Ga4 Ge1 S4 in Pa-3, No. 205 was studied in r2SCAN, where its calculated band gap equals 2.4 eV.
Cd2 Mg2 Se1 Te3 in C2, No. 5 was studied in r²SCAN+rVV10, where its lattice thermal conductivity in its best direction at 300 K by the Boltzmann equation in r2SCAN equals 4.14 W/(m K).
Within PBEsol, alpha-Ta2C in P-3m1 is found to have a resistivity at 300 K of 15 μΩ cm. In the lab, it shows a resistivity of 49 μΩ cm (293 K).
Within PBEsol, on the structure from r²SCAN, Mg3 Mn1 Te4 in I-42m, No. 121 is found to have an electronic permittivity in PBEsol of 6.25.
Al1 Ba1 Ge1 in P-6m2, No. 187 was studied in r2SCAN, where its magnetic moment equals 0.0 μB/atom.
C2 Fe1 Y2 in Pnma, No. 62 was studied in time-dependent r²SCAN, where its main peak of electron energy loss by TDDFT equals 17.4 eV.
Within r2SCAN, cubic yttrium(III) oxide in Ia-3, No. 206 is found to have a density of 5.02 g/cm³, an energy above competing phases of -550 meV/atom and a cohesive energy of 7.22 eV/atom. As measured, it has a density of 5.03 g/cm³ (cubic, theoretical density) and a cohesive energy of 7.2726 eV per atom (cubic, 0 K).
hafnium disulphide in Pnma, No. 62 was studied in r2SCAN, where its lattice thermal conductivity along a at 300 K by the Boltzmann equation in r2SCAN equals 3.09 W/(m K), its lattice thermal conductivity along b at 300 K by the Boltzmann equation in r2SCAN equals 2.70 W/(m K), its lattice thermal conductivity along c at 300 K by the Boltzmann equation in r2SCAN equals 1.83 W/(m K), its free path beyond which half of the heat is carried at 300 K by the Boltzmann equation in r2SCAN equals 8.5 nm, its mean lattice thermal conductivity with one isotope of each element at 300 K by the Boltzmann equation in r2SCAN equals 2.55 W/(m K) and its share of the heat-carrying phonons' scattering that is by four-phonon collisions at 300 K by the Boltzmann equation in r2SCAN equals 16.0 %.
A (010)-oriented surface of Ga2 La1 Mg5 in Immm, No. 71 was studied in r2SCAN, where its work function equals 3.2 eV.
Sc2InSe in P63/mmc was studied in r²SCAN with the coupling to phonons, where its Sommerfeld coefficient γ in r2SCAN, with any correction for spin-orbit coupling equals 10.88 mJ/(mol K²).
Ca2 In1 O6 Ru1 in C2/m, No. 12 was studied in r2SCAN, where its lowest optical vibration at Γ equals 88 cm⁻¹.
Mg4 Se3 Te1 in R3m, No. 160 was studied in Meep, on r²SCAN with the gap of HSE06, where its wire-grid extinction ratio at 193 nm equals 27.1 dB and its wire-grid transmittance at 193 nm equals 28 %.
Bi1 C2 Zr3 in P6_3/mmc, No. 194 was studied in r2SCAN, where its density equals 8.33 g/cm³, its energy above competing phases equals -11 meV/atom, its cohesive energy equals 6.62 eV/atom and its states at Fermi level equals 0.32 per eV per atom.
tetragonal spinel Cu2GeO4 was studied in r²SCAN+U, where its formation energy equals -1.3 eV/atom.
Bi1 Rh1 Te1 in P2_13, No. 198 was studied in AMSET without the carriers' screening of phonons (r²SCAN's bands fitted to HSE06's, with spin-orbit coupling), where its Seebeck coefficient with 10¹⁹ electrons per cm³ at 600 K by AMSET equals -67 μV/K, its rate at which polar phonons scatter electrons in the pure crystal at 600 K equals 24.9 per ps, its share of polar phonons in the pure crystal's scattering of electrons at 600 K equals 91 % and its conductivity with 10¹⁹ electrons per cm³ at 600 K by AMSET equals 243 S/cm.
PtCdBi in F-43m was studied in r2SCAN, where its volume equals 24 Å³/atom.
Within r2SCAN, the (10-17) surface of Pb2TeSe in R-3m is found to have a surface energy of 0.3 J/m2.
Cs3 F5 Pd1 in P4/mbm, No. 127 was studied in r²SCAN+rVV10, where its bulk modulus equals 29 GPa.
Within Boltzmann equation in the hybrid HSE06, wurtzite cadmium(II) oxide in P6_3mc, No. 186 is found to have a share of the lattice thermal conductivity that is tunnelling between modes at 300 K by the Boltzmann equation in HSE06 of 0.38 %, a ratio of the best direction's lattice thermal conductivity to the worst's at 300 K by the Boltzmann equation in HSE06 of 1.30, a lattice thermal conductivity in its worst direction at 300 K by the Boltzmann equation in HSE06 of 18.86 W/(m K), a mean width of the phonons, as a share of their frequency, at 300 K by the Boltzmann equation in HSE06 of 1.07 % and a mean lattice thermal conductivity in HSE06 at 300 K of 20.7 W/(m K).
potassium fluorotrioxochromate(VI) in P1, No. 1 was studied in HSE06+D3, where its calculated least direct gap equals 4.45 eV, its density equals 2.75 g/cm³ and its energy above competing phases equals 96 meV/atom. When KCrO3F (tetragonal, I41/a) is measured, the density is 2.66 g/cm³ (single crystal).
Within r2SCAN, the (10-17) surface of Mn12Ge5 in R32 is found to have a surface energy of 1.4 J/m2.
Sc6 Se5 Si1 in C2/m, No. 12 was studied in r2SCAN, where its formation energy equals -1.7 eV/atom.
Within r²SCANh, Al2 P1 Sb1 in I-42d, No. 122 is found to have a magnetic moment of 0.0 μB/atom.
A (110)-oriented surface of N10 Sc1 Ti9 in P-1, No. 2 was studied in r2SCAN, where its surface energy equals 1.5 J/m2.